formula, space group, system, method, shortest N-Ta distance [Å], distance of N from the nearest ideal C site (a vacated one) [Å]
Ta2AlC, No. 194, "one N atom captured by the C monovacancy, N at a site neighboring 6 Ta", r2SCAN meta-GGA, 2.18, 0.00